Crystal & Symmetry & System & Functional & Remark & Result & experiment \\
\hline
Sc$_2$RuAl$_3$ & P6$_3$/mmc & (10$\bar{1}$0) slab, slab thickness = 9.1 Å & r2SCAN+SOC & doubtful: it includes the strain energy of another functional's geometry & surface energy 1.50 J/m² & - \\
PtNiGa & C2/m & - & DFT (r2SCAN) & - & volume 13.3 Å³ per atom & - \\
NaCeSe$_2$ & R$\bar{3}$m & - & DFT (PBEsol) & - & lattice constant a 4.234 Å; lattice constant c 20.58 Å & a = 4.303, c = 20.76 Å (NaFeO2 type) \\
Nb & Cccm & (001) slab, slab thickness = 4.8 Å & DFT (r2SCAN) & - & work function 4.43 eV & Nb (bcc, Im-3m): work function 4.02 eV (single crystal, (001) face) \\
CaMgAl$_4$ & F$\bar{4}$3m & - & r2SCAN+rVV10 & - & density of states within about 0.4 eV of the Fermi level 0.442 states/eV per atom & - \\
Na2UO4 & Pbam & Ca substituting for Na, 1 in 8 & DFT (r2SCAN) & - & substitution energy -2.59 eV & - \\
Ag5Cu2 & I4/mmm & - & DFT (r2SCAN) & - & calculated band gap 0.00 eV & - \\
Sc$_{12}$Ga$_2$AlZn & Imm2 & - & DFT (PBEsol) & - & energy of formation -0.28 eV per atom & - \\
Ba$_2$MgS$_2$I$_2$ & I4/mmm & - & DFT (r2SCAN) & - & energy of formation -2.16 eV per atom & - \\
Mn$_2$Fe$_5$Al & I4/mmm & (100) slab, slab thickness = 3.9 Å & PBEsol+DMFT & - & largest lasting moment of a d shell in the paramagnet 2.296 μB; largest instantaneous moment of a d shell 2.929 μB & - \\
Cd2Hg8S5Se5 & Cm & Sb substituting for Se (site 2 of 5), 10% Sb & r2SCAN+D4 & doubtful & net spin moment of the cell 0.087 μB; largest spin moment on one atom 0.026 μB & - \\
NiV$_2$F$_{12}$ & P$\bar{1}$ & ultrathin sheet, number of layers: 2 & r2SCAN+rVV10 & - & largest spin moment on one atom 1.754 μB & - \\
ordered CaSn$_{0.5}$Si$_{0.5}$O$_3$ & C2/m & - & mBEEF & - & mean electron mass 0.45 electron masses & - \\
RuAl2 & I4/mmm & Sb substituting for Ru, 1 in 9 & DFT (PBEsol) & doubtful & substitution energy 5.15 eV & - \\
RuPtGa$_2$ & P4/mmm & - & DFT (PBEsol) & - & density of states within about 0.4 eV of the Fermi level 0.314 states/eV per atom & - \\
Ga$_3$NAsSb & Cm & - & PET-OMAD-S (machine-learned potential) & - & bulk modulus 77 GPa & - \\
Fe3Si & P63/mmc & (0001) surface, 8.1 Å film & DFT (PBEsol) & - & mean distance to the nearest neighbour 2.443 Å; distance between the film's outermost nuclei 6.331 Å; shortest distance between two atoms 2.438 Å & - \\
Sc$_6$NbO$_{12}$ & R$\bar{3}$ & neutral Sc monovacancy, supercell of 38 atoms & DFT (r2SCAN) & - & mean outward shift of the defect site's first shell of neighbours 0.335 Å; largest shift of a host atom 0.866 Å & - \\
CaBi$_2$RuO$_6$ & R3 & neutral Ca-on-Bi antisite (site 2 of 2), supercell of 30 atoms & DFT (r2SCAN) & - & density of states within about 0.4 eV of the Fermi level 0.253 states/eV per atom; spin polarisation near the Fermi level -98.63 %; net spin moment of the cell 7 μB; largest spin moment on one atom 1.531 μB & - \\
Ti$_4$CrPd$_3$ & P4/mmm & - & DFT (PBEsol) & - & lowest optical phonon at the zone centre (negative if imaginary) 63.20 cm⁻¹ & - \\
BaTiS$_4$ & C2/c & (110) slab, slab thickness = 12.7 Å & HSE12 & - & ionization potential 5.56 eV & - \\
V$_9$Ir & C2/m & - & BEEF-vdW & doubtful: it includes the strain energy of another functional's geometry & energy of formation -0.21 eV per atom & - \\
Sc4Ru2ZnGa & R-3m & Al substituting for Zn, 1 in 4 & DFT (r2SCAN) & - & lattice constant a 4.612 Å; lattice constant c 22.61 Å; mean distance from the doped site to its 8 nearest neighbours 2.844 Å; change in volume per atom 0.343 % & - \\
NiCuIn3 & P3m1 & neutral Cu-on-Ni antisite, 30-atom cell, from the pure elements & MACE-MPA-0 (machine-learned potential) & - & defect formation energy 0.60 eV & - \\